Within r2SCAN, HfNi2Cu (space group I4/mmm) is found to have an average volume per atom of 13.0 Å³/atom.
Cs2 Ni1 Rh2 Se4 (space group Fmmm, No. 69) was studied in r2SCAN+rVV10, where its average volume per atom equals 27.1 Å³/atom.
Within r2SCAN, Dy1 Ge3 Ni1 (space group Cmmm, No. 65) is found to have an average volume per atom of 17.7 Å³/atom.
Hf1 Ni1 Pd1 Zn1 (space group F4̄3m, No. 216) was studied in r2SCAN, where its average volume per atom equals 14.9 Å³/atom.
Ba2 Sb2 Se5 (space group P2₁, No. 4) was studied in r2SCAN+rVV10, where its average volume per atom equals 31.4 Å³/atom.
Ac1 Mo2 O7 Rb1 (space group P4/mmm, No. 123) was studied in r2SCAN+U, where its average volume per atom equals 15.2 Å³/atom.
Within r2SCAN, Ag2 Au6 Ga1 (space group Immm, No. 71) is found to have an average volume per atom of 19.7 Å³/atom.
Within r2SCAN, Hf2 N3 Sn3 Ti4 (space group C2/c, No. 15) is found to have an average volume per atom of 15.1 Å³/atom.
Ba2YAg5Se6 (space group C2/m) was studied in r2SCAN+rVV10, where its average volume per atom equals 25.3 Å³/atom.
In4 Mg3 Pd4 (space group Immm, No. 71) was studied in r2SCAN, where its average volume per atom equals 18.9 Å³/atom.
Br2 C1 Dy1 Ho1 (space group P3m1, No. 156) was studied in r2SCAN+rVV10, where its average volume per atom equals 23.3 Å³/atom.
Within r2SCAN+rVV10, ordered SnI₁.₅Cl₀.₅ (space group C2/m, No. 12) is found to have an average volume per atom of 36.6 Å³/atom.
Hf4 In1 N3 (space group P6₃/mmc, No. 194) was studied in r2SCAN, where its average volume per atom equals 14.1 Å³/atom.
zirconium phosphate sulfate (Zr₂(PO₄)₂(SO₄)) (space group Cc, No. 9) was studied in r2SCAN, where its average volume per atom equals 15.4 Å³/atom.
LiPuSn2Se4 (space group P2/m) was studied in r2SCAN+rVV10, where its average volume per atom equals 25.8 Å³/atom.
Fe2 Mn1 Pd5 (space group Pbam, No. 55) was studied in r2SCAN, where its average volume per atom equals 14.4 Å³/atom.